| Formula | Symmetry | System | Functional | Result | expt. |
|---|---|---|---|---|---|
| BaCe2EuO6 | Pmn21 | ion: Cu, by: interstitial, directions: 1 | HSE06 (on a learned potential's structures, which DFT didn't relax again where its forces were small, with any size correction from that potential's own relaxations, and in HSE06's lattice) | migration barrier for interstitial Cu along the easiest path, by HSE06 1.083 eV | - |
| tetragonal SnMg2SiAs4 | I-4 | - | r2SCAN+rVV10 | elongation of the equilibrium shape 1; flatness of the equilibrium shape 1.06; share of the equilibrium shape on its main form of face 35 %; mean surface energy of the equilibrium shape 0.841 J/m²; formation energy of a 5 nm particle -0.234 eV per atom; sphericity of the equilibrium shape 0.94 | - |
| hexagonal PbGa5Ba5 | P-6m2 | (0001) surface plane | RPBE | adsorption energy of CO by RPBE -0.57 eV | - |
| Al2SnO4 | Ama2 | interstitial Mg | r2SCAN, against HSE06's band edges | defect's acceptor level, above the valence-band top 3.90 eV; defect's deepest level, from the nearer band edge 1.76 eV | - |
| monoclinic Zr6N5 | C2/m | - | r2SCAN, Reuss's bound at 300 K | Reuss bulk modulus at 300 K by r2SCAN 218.0 GPa | - |
| monoclinic Zn2TeS | Cm | - | an optimally tuned hybrid (PBE-based, with a spin-orbit correction) | calculated excess of the least direct gap over the band gap, by the optimally tuned hybrid 0.00 eV | - |
| trigonal SnNb5 | P-3m1 | - | r2SCAN | bulk modulus 170 GPa | - |
| cubic In2O3 | - | - | HSE06 | calculated band gap 2.6 eV | band gap 2.6 eV (cubic, indirect, forbidden) |